Computed values

| formula | symmetry | functional | remark | volume [Å³ per atom] |
|---|---|---|---|---|
| V3Cr3W2 | C2 | DFT (PBEsol) | doubtful: it relaxed to a cell whose proportions differ from the given one's by over 8% | 12.9 |